We ran r2SCAN+rVV10 on the reaction Si-H* + Hf(NEtMe)4 → Si-NEtMe* + HfH(NEtMe)3 (Hf(NEtMe)4 = tetrakis(ethylmethylamido)hafnium) on (101) surface of α-cristobalite SiO2 with 4.9 Si–H bonds per nm² (1.63 nm² cell) (remark: this method missed its lab check on barriers; an unconfirmed saddle) and found that its E_TS − E_IS, with the adsorbed state as initial state (IS) is 0.49 eV and its ΔE‡ relative to the separated reactants is -0.20 eV.

When the reaction Ge-H* + MoOCl4 → Ge-(MoOCl4·H)* on Si0.5Ge0.5(100) with Si-OH and Ge-H on every dimer, zigzagging between the two sides of the row (1.22 nm² cell) is calculated with r2SCAN+rVV10 (remark: this method missed its lab check on barriers; an electron probably moves on adsorption; one random arrangement of the alloy), the E_TS − E_IS, with the adsorbed state as initial state (IS) is 1.31 eV.

We ran optB88-vdW//r2SCAN+rVV10 on the reaction RuCp2 → Ru(C5H5)* + C5H5* (RuCp2 = bis(cyclopentadienyl)ruthenium) on amorphous MoO3 with 4.1 × 10¹⁴ OH/cm² (model of Mo native oxide) (1.46 nm² cell) (remark: r2SCAN+rVV10 missed its lab check on barriers; a higher saddle may lie on the way; a lower path may exist; a structure isn't fully relaxed; an electron probably moves on adsorption; its electronic state is in doubt; one patch of a glass that a learned potential made; the adsorbed molecule is an ion; the path was followed in a higher electronic state; the saddle covers only part of the step) and found that its E_TS − E_IS, with the adsorbed state as initial state (IS) is 2.63 eV.

We ran optB88-vdW//r2SCAN+rVV10 on the reaction O-H* + Ru(dmpd)2 → O-Ru(dmpd)* + Hdmpd (Ru(dmpd)2 = bis(2,4-dimethylpentadienyl)ruthenium) on amorphous Al2O3 with 7.2 OH/nm² (2.22 nm² cell) (remark: r2SCAN+rVV10 missed its lab check on barriers; a lower path may exist; one patch of a glass that a learned potential made; the saddle may be that of another motion; the slab has a lower form) and found that its E_TS − E_IS, with the adsorbed state as initial state (IS) is 1.18 eV and its ΔE‡ relative to the separated reactants is -0.14 eV.

We ran r2SCAN+rVV10 on the reaction RuCpEt(CO)2 → Ru(C5H5)Et(CO)* + CO* (RuCpEt(CO)2 = dicarbonyl(cyclopentadienyl)(ethyl)ruthenium) at a full inhibitor layer of butanethiol (bound by BuSH → C4H9S* + ½ H2; 5.6 per nm²) on TiN (100), bare (1.78 nm² cell) (remark: not checked against measurements; a structure isn't fully relaxed; from a constrained structure, not a true saddle; its electronic state is in doubt; other bonds change too; the reference layer relaxed to a lower form) and found that its E_TS − E_IS, with the adsorbed state as initial state (IS) is 5.47 eV.

When the reaction CoCp(CO)2 → Co(C5H5)(CO)* + CO* (CoCp(CO)2 = dicarbonyl(cyclopentadienyl)cobalt) on Mo (110), bare (1.12 nm² cell) is calculated with r2SCAN+rVV10 (remark: this method missed its lab check on barriers; a structure isn't fully relaxed; the adsorbed molecule has a nearly broken bond), the E_TS − E_IS, with the adsorbed state as initial state (IS) is 0.55 eV.

When the reaction Ru(PhEt)(Et-chd) → RuC8H12* + C8H10* (Ru(PhEt)(Et-chd) = (1-ethyl-1,4-cyclohexadiene)(ethylbenzene)ruthenium) on Cu (111), bare (1.48 nm² cell) is calculated with optB88-vdW//r2SCAN+rVV10 (remark: r2SCAN+rVV10 missed its lab check on barriers; an approximate top, which may be no true saddle), the E_TS − E_IS, with the adsorbed state as initial state (IS) is 0.78 eV and the ΔE‡ relative to the separated reactants is -0.33 eV.

When the reaction C6H5FN* + H* → FC6H4NH2 at a full inhibitor layer of FC6H4NH2 (bound by FC6H4NH2 + OH* → C6H5NF* + H2O; 3.3 per nm²) on amorphous HfO2 with 6.7 OH/nm² (1.19 nm² cell) is calculated with r2SCAN+rVV10 (remark: this method missed its lab check on layers' densities and losses; one patch of a glass that a learned potential made), the activation energy (E_act) is 1.13 eV, the heat of reaction at the DFT energy level (ΔE), to adsorbed products is 0.65 eV, the reaction energy to the separated products is 1.66 eV and the ΔE_des (gaseous product) is 1.01 eV.